| formula | space group | theory | cell volume per atom [Å3/atom] |
|---|---|---|---|
| trigonal Ba$_{10}$AgAuV$_{6}$O$_{24}$ | P$\bar{3}$, trigonal | r2SCAN+U | 18.2 |
| cubic Zn$_{4}$OS$_{3}$ | P$\bar{4}$3m, cubic | r2SCAN meta-GGA | 17.4 |